First-principles data

Crystal & Space group & Case & Theory & Electron effective mass [m₀] \\
\hline
PbAs2Se2Te2 & R-3m & sheet, 1 layer & rVV10 & 0.09 \\